Computed values

[r²SCAN] monoclinic PtAgAu₃ in C2/c: number of electrons in occupied 5d states per Pt atom = 9.3, mean energy of the filled platinum 5d states measured from the Fermi level = -2.38 eV, number of electrons in occupied 4d states per Ag atom = 9.8, mean energy of the filled silver 4d states measured from the Fermi level = -4.48 eV, number of electrons in occupied 5d states per Au atom = 9.7, mean energy of the filled gold 5d states measured from the Fermi level = -4.24 eV
[r²SCAN] rhombohedral Sc₄IrPt₂ in R-3m: real permittivity ε′ at 633 nm = -2.1, imaginary relative permittivity (2nk) at 633 nm = 18